DFT results

AsO6Sb3 (P-1)
functional: r2SCAN+rVV10
net magnetic moment μ: 0.00 μB per atom